DFT results

[PBE+U] tetragonal Sr2HfZrO6 (space group P4/mmm, #123) (remark: doubtful): hole mass (harmonic mean over directions) = 1.300 m_e